Simulation summary

MnFeF8 (Imm2) by r2SCAN+U → density 3.76 g/cm³
AgNaS (C2/m, No. 12) by r2SCAN+rVV10 → formation energy -0.65 eV per atom
MnCr2V3O12H6 (P1, No. 1) by DFT-r2SCAN → largest atomic moment 3.83 μB, magnetisation 0.00 T, lead of parallel spins over the best other order -6 meV per magnetic atom
Sn2Ni2Tb (P2_1/m, No. 11) by DFT-PBE → shear modulus 23.8 GPa, Young's modulus 66 GPa
AsCl2F (P2_1/m, No. 11) by r2SCAN+D4 → volume 26.3 Å³ per atom
SmPtSi (P63/mmc) by DFT-PBE → density 9.83 g/cm³, energy above competing phases 31 meV/atom, states at Fermi level 0.86 per eV per atom
La2CoTcO6 (P21/c), double counting: following, kelvin: 600 by PBEsol+DMFT at 600 K → magnetic ions' share of the states at the poorer edge of that gap 59 %
PbRbF3 (R3c, No. 161) by r2SCAN+rVV10 → formation energy -2.71 eV per atom
Be4KSbO7 (P6_3mc, No. 186) by DFT-r2SCAN → density 4.41 g/cm³, energy above competing phases -22 meV/atom, cohesive energy 5.50 eV/atom
KSi2N3 (Cmc2_1, No. 36) by a learned potential, Reuss's bound at 300 K, on a structure that the potential relaxed and DFT didn't → Reuss bulk modulus at 300 K by a learned potential 197.2 GPa
half-Heusler SnPtTh by DFT-PBEsol → formation energy -1.05 eV per atom
Li2Fe3Ni9SiP6 (P-6) by DFT-r2SCAN → density 6.25 g/cm³, energy above competing phases -18 meV/atom, cohesive energy 4.59 eV/atom, states at Fermi level 0.47 per eV per atom
K2MnO2 (Immm) by DFT-r2SCAN → lead of parallel spins over the best other order -40 meV per magnetic atom
ZnPdZr (Pnma, No. 62) by DFT-r2SCAN → formation energy -0.57 eV per atom
Ca2AlTaO6 (P21/c) by DFT-HSE06 → theoretical band gap 5.91 eV
Fe2Mn2Ba4O9 (C2, No. 5) by DFT-r2SCAN → spin polarisation of a current along its best direction 0.0 %, largest altermagnetic splitting 0.00 eV, mean altermagnetic splitting 0.000 eV, lead of the best altermagnetic order over the best other -17.0 meV per magnetic atom